Simulation summary

B₆TaW₂ [R3̄m], -1% uniaxial strain along [11-20] / mBEEF / cell volume per atom: 9 Å^3/atom
AgCaGeSi₂ [I4mm] / HSE03 / density of states N(E) averaged over approximately E_F ± 0.2 eV: 0.207 states/eV per atom